At the optB86b-vdW on r2SCAN geometries level, Pd_i migration in HfN (hafnium mononitride) (Fm-3m, #225) (remark: not checked against measurements) shows a migration barrier (in all three dimensions) of 1.14 eV, a solution energy at the highest saddle (against bulk Pd) of 9.79 eV, an energy of the true interstitial above the lowest form, where it takes a host atom's site of 1.08 eV and a migration barrier as a true interstitial, never resting on a host atom's site of 0.06 eV.